Calculated properties

## orthorhombic-I HfO2 in Pbca, -0.8% biaxial strain in the (001) plane
CHGNet 0.3.0 (machine-learned potential) results
energy relative to the unstrained structure: 1.695 meV per atom
average in-plane stress (tensile positive): -2.928 GPa

## ZrNCl (zirconium nitride chloride), atomically thin sheet, ε_biax = -1.2% in plane
GGA-PBEsol results
energy relative to the unstrained structure: 4.070 meV per atom
average in-plane stress (tensile positive): -2.163 N/m

## monoclinic TiNb₄CN₄ in C2/m, no. 12, +1% axial strain in the [100] direction
PET-OMat-S (machine-learned potential) results
energy relative to the unstrained structure: 0.934 meV per atom
longitudinal stress in uniaxial tension (+) or compression (−): 2.673 GPa

## CoNi2Cu in C2/m, +1% biaxial strain in the (001) plane
PET-OMat-S (machine-learned potential) results
energy relative to the unstrained structure: 1.846 meV per atom
average in-plane stress (tensile positive): 2.633 GPa